Calculations on a Ga atom (bonded to 4 O at 1.84 to 1.89 Å) in low-density a-InGaZnO₄ model with ρ = 5.53 g·cm⁻³ (sample 6, generated by quenching, no defect introduced) with r2SCAN with semicore states (remark: such values missed their lab check; a learned potential made the glass) yield a quadrupole coupling C_Q of ⁷¹Ga of 21.4 MHz.
Calculations on a Ga atom (bonded to 5 O at 1.85 to 2.07 Å) in amorphous phase of In-Ga-Zn-O with 1:3:2 cation stoichiometry (sample 7, generated by quenching, no defect introduced) with HSE06 on r2SCAN geometries (remark: such values missed their lab check; a learned potential made the glass) yield a quadrupole coupling C_Q of ⁷¹Ga of 5.7 MHz.
With LAK on r2SCAN geometries, we obtain for a Ga atom (with a share of the trapped electrons; neighbours O at 1.91, 1.92 and 1.93 Å; nearest metal Ga at 2.46 Å; 1.52 Å from the defect) at an O vacancy (charge 0; the missing O was bonded to 3 Ga; nearest metals Ga at 1.5 Å, Ga at 1.6 Å, Ga at 2.2 Å, Ga at 3.5 Å and Ga at 3.9 Å) in non-crystalline In-Ga oxide of metal composition In:Ga = 1:5 (remark: such values missed their lab check; a learned potential made the glass; the sign means little, as η is near 1) a quadrupole coupling C_Q of ⁷¹Ga of -25.3 MHz and a field-gradient asymmetry η of 0.91.
Calculations on a Ga atom (bonded to 4 O; 3.96 Å from the defect) at an O vacancy holding one H (charge +1; as H on metal; the missing O was bonded to 1 Ga and 3 Zn; nearest metals Zn at 1.7 Å, Zn at 1.9 Å, Zn at 2.1 Å, Ga at 2.7 Å and In at 3.5 Å) in amorphous phase of In-Ga-Zn-O with 1:2:1 cation stoichiometry with r2SCAN meta-GGA (remark: such values missed their lab check; a learned potential made the glass) yield a quadrupole coupling C_Q of ⁷¹Ga of 13.0 MHz and a field-gradient asymmetry η of 0.42.
With r2SCAN with semicore states, we obtain for a Ga atom (bonded to 4 O at 1.84 to 1.89 Å) in Ga₂O₃ in the amorphous state (sample 4, generated by quenching, no defect introduced) (remark: such values missed their lab check; a learned potential made the glass) a quadrupole coupling C_Q of ⁷¹Ga of -9.2 MHz.
Calculations on a Ga atom (bonded to 4 O; 3.34 Å from the defect) at an O vacancy holding one H (charge +1; as H on metal; the missing O was bonded to 1 In, 1 Ga and 1 Zn; nearest metals Ga at 1.8 Å, In at 2.3 Å, Zn at 2.6 Å, Ga at 3.3 Å and Zn at 3.5 Å) in amorphous In-Ga-Zn oxide (In:Ga:Zn = 2:1:1) with LAK on r2SCAN geometries (remark: such values missed their lab check; a learned potential made the glass) yield a quadrupole coupling C_Q of ⁷¹Ga of 16.5 MHz.
With LAK on r2SCAN geometries, we obtain for a Ga atom (bonded to 4 O at 1.82 to 1.89 Å) (the higher in coupling of 2 such) in amorphous In-Ga-Zn oxide (In:Ga:Zn = 2:2:1) (defect-free, quenched sample 4) (remark: such values missed their lab check; a learned potential made the glass) a quadrupole coupling C_Q of ⁷¹Ga of 24.7 MHz.
With HSE06 on r2SCAN geometries, we obtain for a Ga atom (bonded to 4 O; 3.32 Å from the defect) at an O vacancy holding one H (charge +1; as H on metal; the missing O was bonded to 2 Ga and 2 Zn; nearest metals Ga at 1.8 Å, Zn at 2.1 Å, Ga at 2.4 Å, Zn at 2.6 Å and Ga at 3.4 Å) in non-crystalline Ga-Zn oxide of metal composition Ga:Zn = 2:1 (remark: such values missed their lab check; a learned potential made the glass) a quadrupole coupling C_Q of ⁷¹Ga of 6.8 MHz.
With r2SCAN meta-GGA, we obtain for a Ga atom (bonded to 4 O; 2.88 Å from the defect) at an O vacancy holding one H (charge +1; as H on metal; the missing O was bonded to 1 In and 2 Ga; nearest metals Ga at 1.7 Å, In at 2.0 Å, Ga at 2.8 Å, Ga at 2.9 Å and Ga at 3.3 Å) in amorphous phase of In-Ga-Zn-O with 2:3:1 cation stoichiometry (remark: such values missed their lab check; a learned potential made the glass) a quadrupole coupling C_Q of ⁷¹Ga of -16.3 MHz and a field-gradient asymmetry η of 0.78.
Calculations on a Ga atom (bonded to 4 O; 3.89 Å from the defect) at interstitial H (charge -1; as a hydroxyl; nearest metals Ga at 2.4 Å, In at 2.6 Å, In at 2.7 Å, Zn at 3.3 Å and In at 3.6 Å) in amorphous phase of In-Ga-Zn-O with 3:1:2 cation stoichiometry with r2SCAN meta-GGA (remark: such values missed their lab check; a learned potential made the glass; it may ionize in a larger cell; metals trap two of the electrons, and in HSE06 such forms are almost never as stable as charge +1) yield a quadrupole coupling C_Q of ⁷¹Ga of 11.5 MHz and a field-gradient asymmetry η of 0.29.
Calculations on a Ga atom (bonded to 4 O at 1.80 to 1.94 Å) in amorphous phase of In-Ga-Zn-O with 3:1:1 cation stoichiometry (sample 2, generated by quenching, no defect introduced) with HSE06 on r2SCAN geometries (remark: such values missed their lab check; a learned potential made the glass) yield a quadrupole coupling C_Q of ⁷¹Ga of 25.6 MHz.
Calculations on a Ga atom (bonded to 5 O; 2.95 Å from the defect) at an O vacancy holding two H (charge 0; as two H on metals; the missing O was bonded to 1 In and 2 Ga; nearest metals Ga at 1.9 Å, Ga at 2.0 Å, In at 2.2 Å, In at 3.2 Å and Ga at 3.2 Å) in non-crystalline In-Ga oxide of metal composition In:Ga = 1:1 with HSE06 on r2SCAN geometries (remark: such values missed their lab check; a learned potential made the glass) yield a quadrupole coupling C_Q of ⁷¹Ga of -11.9 MHz.
With r2SCAN meta-GGA, we obtain for a Ga atom (bonded to 4 O; to 5 O without the defect; 3.48 Å from the defect) at an O vacancy (charge +2; the missing O was bonded to 1 In and 2 Ga; nearest metals Ga at 1.8 Å, Ga at 2.2 Å, In at 2.7 Å, Ga at 3.5 Å and Ga at 3.5 Å) in non-crystalline In-Ga oxide of metal composition In:Ga = 1:2 (remark: such values missed their lab check; a learned potential made the glass; includes a lasting rearrangement of the glass; the sign means little, as η is near 1) a quadrupole coupling C_Q of ⁷¹Ga of -30.4 MHz and a field-gradient asymmetry η of 0.92.
With HSE06 on r2SCAN geometries, we obtain for a Ga atom (bonded to 5 O; to 4 O without the defect; 3.80 Å from the defect) at an O vacancy (charge 0; the missing O was bonded to 2 Ga and 1 Zn; nearest metals Ga at 1.5 Å, Ga at 1.8 Å, Ga at 3.2 Å, Zn at 3.3 Å and Zn at 3.4 Å) in amorphous In-Ga-Zn oxide (In:Ga:Zn = 1:1:2) (remark: such values missed their lab check; a learned potential made the glass; includes a lasting rearrangement of the glass) a quadrupole coupling C_Q of ⁷¹Ga of 13.2 MHz.
Calculations on a Ga atom (bonded to 4 O; 3.29 Å from the defect) at an O vacancy (charge 0; the missing O was bonded to 1 Ga and 2 Zn; nearest metals Zn at 1.6 Å, Ga at 1.6 Å, Zn at 2.2 Å, Zn at 2.6 Å and Ga at 3.3 Å) in amorphous phase of In-Ga-Zn-O with 1:3:6 cation stoichiometry with HSE06 on r2SCAN geometries (remark: such values missed their lab check; a learned potential made the glass) yield a quadrupole coupling C_Q of ⁷¹Ga of 27.2 MHz.
With HSE06 on r2SCAN geometries, we obtain for a Ga atom (bonded to 4 O at 1.78 to 1.90 Å) in non-crystalline Ga-Zn oxide of metal composition Ga:Zn = 1:1 (sample 1, generated by quenching, no defect introduced) (remark: such values missed their lab check; a learned potential made the glass) a quadrupole coupling C_Q of ⁷¹Ga of -23.7 MHz.